First-principles data

## Sb2Te3, sheet, +1% biaxial strain in its plane
PBE+D4 results
ΔE vs. the undeformed cell: 1.452 meV/atom
average in-plane stress σ_2D (+ tensile, − compressive): 0.768 N/m

## Fe3Co2Ni7 (P-4m2, #115), biaxial ε_∥ = -1.2%, (001) plane
SevenNet-0 (machine-learned potential) results
ΔE vs. the undeformed cell: 1.551 meV/atom
avg. in-plane stress (+ = tension): -1.735 GPa